DFT results

## IrCuGa4 (I422, #97)
AM05 results
density of states within about 0.2 eV of the Fermi level: 0.432 states/eV per atom

## W5Mo (P-3m1, #164), on the lattice of Ta5Mo
LDA results
density of states within about 0.2 eV of the Fermi level: 0.529 states/eV per atom

## CaSn2Br6 (R-3m)
HSE results
calculated band gap: 2.82 eV

## L12 VPd3
SevenNet-0 (machine-learned potential) results
remark: not the ground state; without LO-TO splitting
highest zone-center phonon frequency: 178 cm-1

## InAlBP3 (Cm, #8), -1.2% uniaxial strain along [010]
HSE results
calculated smallest direct gap: 1.360 eV

## BaSn2O3 (C2/c, #15), +1.5% shear strain between [001] and [010]
r²SCAN results
energy relative to the unstrained cell: 0.282 meV/atom
shear stress: 0.291 GPa

## MgPd2Cd3 (P6/mmm)
r²SCAN results
remark: without LO-TO splitting
highest zone-center phonon frequency: 244 cm-1

## Al3BAs2P2 (Fmm2, #42)
PET-OMat-S (machine-learned potential) results
bulk modulus: 87 GPa

## MgZnSSe (P-4m2, #115)
GGA-PBEsol results
static dielectric constant: 8.3

## Pd2InSn (P4/mmm), on the lattice of Pd2InAl
r²SCAN results
density of states within about 0.2 eV of the Fermi level: 0.275 states/eV per atom
Drude plasma energy (mean over directions): 6.977 eV
Drude plasma energy (in the basal plane): 7.072 eV
resistivity times mean free path, ρλ (mean over directions): 10.81 10⁻¹⁶ Ω m²
resistivity times mean free path, ρλ (in the basal plane): 10.31 10⁻¹⁶ Ω m²
resistivity times mean free path, ρλ (along c): 11.95 10⁻¹⁶ Ω m²

## LaY2Cd3 (P-3m1, #164)
SCAN results
remark: doubtful: it includes the strain energy of another functional's geometry
energy of mixing from LaCd and YCd in the Pm-3m structure: 17.68 meV/atom

## zinc-blende AlP (F-43m), +1% biaxial strain in the (110) plane, other dimensions held
GFN1-xTB (tight binding) results
energy relative to the unstrained cell: 2.160 meV/atom
mean in-plane stress, positive in tension: 1.568 GPa

## NaZn2AlO4 (I-42m, #121)
LDA results
formation energy: -2.23 eV/atom

## Ba2CuN2 (I4/mmm)
GGA-PBEsol results
remark: doubtful: two programs disagree under PBEsol
Drude plasma energy (along c): 0.311 eV
resistivity times mean free path, ρλ (along c): 1629 10⁻¹⁶ Ω m²

## PbSn5Se6 (C2/m, #12), +3.6% shear strain between [001] and [010]
SOGGA11 results
lowest optical phonon at the zone centre (negative if imaginary): 56.16 cm⁻¹

## RuCu8 (I4/mmm)
HSE results
volume: 12.2 Å³/atom

## Zn5Tl2S8 (I-4m2, #119)
HISS results
calculated smallest direct gap: 2.145 eV

## Sb2Ti4O11 (C2/m)
HSE results
density: 4.965 g/cm³
mean distance to the nearest neighbour: 1.892 Å
lattice constant a: 14.86 Å
lattice constant b: 3.718 Å
lattice constant c: 10.17 Å
β of the conventional cell: 133.3 °

## CsYTe2 (R3m, #160)
GGA-PBEsol results
long-wavelength refractive index (mean over directions): 2.619

## Ca3GaO (Pm-3m, #221), -0.8% biaxial strain in the (001) plane
LDA results
remark: doubtful
lowest optical phonon at the zone centre (negative if imaginary): 113.6 cm⁻¹

## AlB3As4 (R3m, #160), at 8 GPa
HSE results
calculated band gap: 0.31 eV

## Ba2TeI2 (R-3m, #166)
optB88-vdW results
lowest optical phonon at the zone centre (negative if imaginary): 40.26 cm⁻¹

## Ta2Ru (P-3m1, #164)
GGA-PBEsol results
density of states within about 0.2 eV of the Fermi level: 0.410 states/eV per atom
Drude plasma energy (mean over directions): 4.746 eV
Drude plasma energy (in the basal plane): 4.628 eV
Drude plasma energy (along c): 4.973 eV
resistivity times mean free path, ρλ (mean over directions): 13.27 10⁻¹⁶ Ω m²
resistivity times mean free path, ρλ (in the basal plane): 13.93 10⁻¹⁶ Ω m²

## NaLi2AsBr6 (R-3, #148)
r²SCAN+D3(BJ)-ATM results
formation energy: -1.39 eV/atom

## PbHg2MgTe3S (P1, #1)
r²SCAN results
remark: doubtful: the cell and its end members may not have kept one structure
energy of mixing from PbHg2MgTe4 and PbHg2MgS4 in the I-4 structure: -7.179 meV/atom

## W2GeSi3 (P4/mmm, #123)
PET-OMAD-S (machine-learned potential) results
lowest optical phonon at the zone centre (negative if imaginary): 124.9 cm⁻¹

## AlB2N2P (I-4m2)
vdW-DF2 results
volume: 9.8 Å³/atom

## LiIrSe2 (R-3m), on the lattice of LiIrS2
r²SCAN results
lowest optical phonon at the zone centre (negative if imaginary): 172.9 cm⁻¹

## VNbWC3 (I4mm, #107), +1% uniaxial strain along [100]
PET-MAD-S 1.6 (machine-learned potential) results
remark: without LO-TO splitting
highest zone-center phonon frequency: 723 cm-1

## MgTaCu2 (Fm-3m, #225)
r²SCAN results
density: 9.434 g/cm³
mean distance to the nearest neighbour: 2.668 Å
lattice constant a: 6.162 Å
mean distance from the Cu site to its 8 nearest neighbours: 2.668 Å

## bismuth oxytelluride (Bi2O2Te) (I4/mmm, #139), +3% uniaxial strain along [001], other dimensions held
WC results
density of states within about 0.2 eV of the Fermi level: 0.083 states/eV per atom

## MnHgCl2 (C2/m, #12), +1.6% biaxial strain in the (010) plane
LDA results
largest spin moment on one atom: 4.227 μB